According to optB88-vdW//rev-vdW-DF2, atomic hydrogen on Rh(211) at a preadsorbed hfac coverage of 2.2 nm⁻² (1.78 nm² cell, hfac: hexafluoroacetylacetonate) (remark: the same calculation in rev-vdW-DF2 missed its lab check on clean surfaces; the layer rearranges into a lower form than its reference; the search may have missed a lower arrangement of the layer) has a reaction energy of formation from gaseous H₂ of -0.40 eV.
According to PBEsol on r²SCAN geometries, an excess Be atom in non-crystalline W₄N (optimized from starting points in the largest free-volume pockets, avg. over sites) (remark: not checked against measurements; a learned potential made the glass; the glass settled further at some sites) has a solution energy referenced to bulk Be of -0.40 eV.
At the r2SCAN level, ZnO (zinc oxide) (P6₃mc, no. 186) (WZ, [0001] compression, other σ_ij = 0) shows a transverse strain along [2-1-10] at 10% compressive strain of 3.7 % and a transverse strain along [2-1-10] at 12% compressive strain of 4.5 %.
According to r2SCAN, vacancy-mediated migration of Zn in Ru₂Al₃ (I4/mmm, no. 139) (substituting for Al, as a complex with a vacant Al site) has a QTAIM charge of Zn in the ground-state configuration of 0.04 e, a Zn magnetic moment in the lowest-energy configuration of 0 Bohr magnetons, a ΔV_rel (ground state) of -6.7 Å³, a shortest Zn–Ru interatomic distance in the most stable configuration of 2.58 Å and a shortest Zn–Al interatomic distance in the most stable configuration of 2.61 Å.